Computed values

PBEsol run on TeMoO6 (space group P4cc) finished: density ρ = 5.044 g cm⁻³, average distance from each atom to its closest neighbor = 1.853 Å, a-axis length = 5.223 Å, average distance from Te to its 5 nearest neighbors = 1.910 Å
MACE-MPA-0 (machine-learned potential) run on Hf2N3Ti (space group Immm), (001) facet, 4.7-Å-thick slab finished: surface energy γ = 2.7 J/m^2
optB88-vdW run on CGe3Si4 (space group P-43m), neutral carbon-on-silicon antisite, 64 atoms per supercell finished: density of electronic states g(E) within roughly 0.4 eV on either side of the Fermi level = 0.094 states/eV per atom
PBEsol run on FeNi4Pd2 (space group C2/m), (100) facet, 8.5-Å-thick slab finished: vacuum work function = 4.8 eV
PET-OMat-S (machine-learned potential) run on SrBiO2Cl (space group Cmcm), (100) surface, 8.5 Å film finished: surface energy γ = 0.9 J/m^2
PBEsol run on Ta3NbO10 (space group Pm), neutral O vacancy (site 8 of 10), 28-atom cell finished: mean outward relaxation of the nearest neighbours around the defect = -0.017 Å, maximum host-atom displacement Δr_max = 0.157 Å
HSE06@PBE run on O5Ta2 (space group Pmmn), (010) facet, 19.7-Å-thick slab finished: EA = 3.9 eV; vs experimental value: O5Ta2 (phase not stated): electron affinity = 3.3 eV
SevenNet-l3i5 (machine-learned potential) run on Bi3SbSe3Te3, tin at the bismuth position (site 1 of 3) in a sheet, 1 of 6 replaced finished: substitutional energy = 0.0 eV